First-principles data

## C12H8CuN8NiO4 [C2/c]
r2SCAN+rVV10 shifted to the HSE06 gap results
long-wavelength refractive index: 1.72
ε$_{∞}$: 2.95
index of refraction n for 589 nm light: 1.76
birefringence in the long-wavelength limit: 0.338
Δn at 589 nm: 0.379
ν$_{d}$: 22

## Ca3 Ga3 O14 Si2 Ta1 [P321]
r2SCAN shifted to the HSE06 gap results
long-wavelength refractive index: 1.78
ε$_{∞}$: 3.15
index of refraction n for 589 nm light: 1.80
birefringence in the long-wavelength limit: 0.043
Δn at 589 nm: 0.047
ν$_{d}$: 50

## Bi1 Mn1 S5 Sr2 [Cmc2$_{1}$]
r2SCAN shifted to the HSE06 gap results
long-wavelength refractive index: 2.93
ε$_{∞}$: 8.60
index of refraction n for 589 nm light: 2.77
birefringence in the long-wavelength limit: 0.301
Δn at 589 nm: 0.259
photon energy at which the direct absorption coefficient reaches 1 μm⁻¹: 0.91 eV

## Au1 Bi1 O1 Te1 [P4/nmm]
r2SCAN shifted to the HSE06 gap results
long-wavelength refractive index: 4.18
ε$_{∞}$: 17.5
index of refraction n for 589 nm light: 3.88
birefringence in the long-wavelength limit: 0.110
Δn at 589 nm: 1.061
photon energy at which the direct absorption coefficient reaches 1 μm⁻¹: 0.91 eV

## Yb3P6O6N8 [P-3]
r2SCAN shifted to the HSE06 gap results
long-wavelength refractive index: 1.91
ε$_{∞}$: 3.63
index of refraction n for 589 nm light: 1.94
birefringence in the long-wavelength limit: 0.032
Δn at 589 nm: 0.038
ν$_{d}$: 34

## C$_{24}$H$_{32}$N$_{2}$O$_{4}$ [P$\bar{1}$]
r2SCAN+rVV10 shifted to the HSE06 gap results
long-wavelength refractive index: 1.75
ε$_{∞}$: 3.06
index of refraction n for 589 nm light: 1.81
birefringence in the long-wavelength limit: 0.373
Δn at 589 nm: 0.442
ν$_{d}$: 16

## O15 Ra1 Sr4 Ti5 [P4/mmm]
r2SCAN shifted to the HSE06 gap results
long-wavelength refractive index: 2.25
ε$_{∞}$: 5.08
index of refraction n for 589 nm light: 2.35
birefringence in the long-wavelength limit: 0.003
Δn at 589 nm: 0.004
ν$_{d}$: 17

## Rb2GeTe3O12 [R-3m]
r2SCAN shifted to the HSE06 gap results
long-wavelength refractive index: 1.84
ε$_{∞}$: 3.40
index of refraction n for 589 nm light: 1.88
birefringence in the long-wavelength limit: 0.046
Δn at 589 nm: 0.048
ν$_{d}$: 28

## Ca3 Cu1 Ir1 O6 [C2/c]
r2SCAN shifted to the HSE06 gap results
long-wavelength refractive index: 2.32
ε$_{∞}$: 5.40
index of refraction n for 589 nm light: 2.44
birefringence in the long-wavelength limit: 0.274
Δn at 589 nm: 1.101
photon energy at which the direct absorption coefficient reaches 1 μm⁻¹: 1.60 eV

## O12 P4 W1 [C2/c]
r2SCAN+U shifted to the HSE06 gap results
long-wavelength refractive index: 1.68
ε$_{∞}$: 2.83
index of refraction n for 589 nm light: 1.71
birefringence in the long-wavelength limit: 0.047
Δn at 589 nm: 0.064
photon energy at which the direct absorption coefficient reaches 1 μm⁻¹: 3.67 eV

## F12 K1 Tl2 V3 [R$\bar{3}$m]
r2SCAN+U shifted to the HSE06 gap results
long-wavelength refractive index: 1.60
ε$_{∞}$: 2.57
index of refraction n for 589 nm light: 1.62
birefringence in the long-wavelength limit: 0.057
Δn at 589 nm: 0.057
ν$_{d}$: 40

## Ag1 Ba1 S2 Se1 Y1 [Cmcm]
r2SCAN+rVV10 shifted to the HSE06 gap results
long-wavelength refractive index: 2.45
ε$_{∞}$: 6.02
index of refraction n for 589 nm light: 2.61
birefringence in the long-wavelength limit: 0.048
Δn at 589 nm: 0.063
photon energy at which the direct absorption coefficient reaches 1 μm⁻¹: 3.02 eV